## tetragonal MgSc$_{2}$Hf (space group P4/mmm)
hybrid DFT (HSE06) results
lowest zone-center optical phonon frequency (negative if imaginary): 138.4 cm-1

## triclinic KCaI$_{2}$Br (space group P1)
RS-DDH+SOC results
calculated band gap: 6.19 eV

## cubic MgPtPdSn (space group F$\bar{4}$3m)
DFT (PBEsol) results
average volume per atom: 16.5 Å^3/atom

## tetragonal Mg$_{2}$Ir$_{2}$P (space group P4/mbm)
TM results
calculated band gap: 0.00 eV

## trigonal Mg$_{2}$Hf$_{4}$CN (space group P$\bar{3}$m1), lattice parameters set to Mg$_{2}$Ti$_{4}$CN values
DFT (PBEsol) results
calculated band gap: 0.00 eV

## zinc-blende MgSe (space group F-43m), +3.6% shear strain between [001] and [110]
DFT (LDA) results
calculated band gap: 2.20 eV
expt.: unstrained MgSe (zinc blende, F-43m): band gap = 4.05 eV (300 K)

## trigonal Mo$_{3}$TiC$_{2}$Sn$_{2}$ (space group P3m1)
DFT (PBEsol) results
lowest zone-center optical phonon frequency (negative if imaginary): 64.75 cm-1
300 K lattice-scattering resistivity in the basal plane: 25.25 μΩ cm
phonon-limited resistivity along the c axis at 300 K: 55.63 μΩ cm
λ$_{ep}$: 0.489
mean free path of electrons at 300 K: 4.871 nm

## trigonal GaAl$_{5}$SbAs$_{5}$ (space group P3m1)
MS2 results
directionally averaged hole effective mass (harmonic mean): 0.305 m₀

## monoclinic Ca$_{4}$SnAs$_{7}$ (space group Cm)
SevenNet-l3i5 (machine-learned potential) results
formation enthalpy: -0.70 eV/atom

## InAlS3 (space group R3m), +2.25% biaxial strain in the (0001) plane
vdW-DF2 results
elastic strain energy: 8.395 meV per atom
direction-averaged in-plane stress σ$_{ip}$ (positive for tension): 2.334 GPa

## tetragonal CrAu$_{2}$Pd (space group P4/mmm)
r2SCAN+rVV10 results
formation enthalpy: -0.15 eV/atom

## Sc2AgZn (space group P4/mmm)
PET-MAD-S 1.6 (machine-learned potential) results
formation enthalpy: -0.35 eV/atom

## orthorhombic In$_{2}$SbAsS$_{6}$ (space group Pmn2$_{1}$)
DFT (PBEsol) results
polycrystalline transverse sound velocity: 1.720 km s⁻¹
Debye temperature Θ$_{D}$ from the average sound velocity: 200.3 K

## tetragonal BaSrPdO$_{2}$Se (space group I4/mmm)
vdW-DF3-opt1 results
DOS near E$_{F}$ (about ±0.4 eV): 0.650 states/eV per atom

## tetragonal La$_{6}$Zn$_{4}$AlGa (space group I4/mmm)
r2SCAN+SOC results
average volume per atom: 26.7 Å^3/atom

## triclinic CaHgAs (space group P$\bar{1}$)
hybrid DFT (HSE06) results
calculated band gap: 0.61 eV

## orthorhombic YZn$_{3}$Ni$_{2}$ (space group Cmmm)
DFT (r2SCAN) results
remark: without LO-TO splitting
maximum zone-center phonon frequency (no LO-TO splitting): 277 cm-1

## monoclinic Zn$_{2}$Y$_{2}$Cu$_{2}$As$_{3}$P (space group Cm), (001) in-plane biaxial strain of +2%
r2SCANh+SOC results
average volume per atom: 19.4 Å^3/atom

## rhombohedral ordered Mg$_{0.5}$Cd$_{0.5}$Se (space group R3m)
DFT (r2SCAN) results
average volume per atom: 27.5 Å^3/atom

## tetragonal Mo$_{7}$Ag (space group P4/mmm)
MACE-MPA-0 (machine-learned potential) results
bulk elastic modulus: 235 GPa

## orthorhombic Sn$_{2}$Pb$_{3}$Si$_{3}$ (space group Cmm2), +1% biaxial (001) strain at constant perpendicular cell length
PET-MAD-S 1.6 (machine-learned potential) results
remark: without LO-TO splitting
maximum zone-center phonon frequency (no LO-TO splitting): 382 cm-1

## trigonal RbLiZrF$_{6}$ (space group P312)
DFT (r2SCAN) results
length of lattice vector a: 5.412 Å
unit-cell parameter c: 6.092 Å
volumetric mass density: 3.198 g/cm³
average nearest-neighbor distance: 2.109 Å

## hexagonal Hf$_{3}$ZnAl$_{3}$Si$_{2}$ (space group P$\bar{6}$2m)
DFT (r2SCAN) results
formation enthalpy: -0.49 eV/atom

## hexagonal Zr$_{3}$Cu$_{3}$SiGe$_{2}$ (space group P$\bar{6}$2m)
hybrid DFT (HSE06) results
remark: without LO-TO splitting
maximum zone-center phonon frequency (no LO-TO splitting): 307 cm-1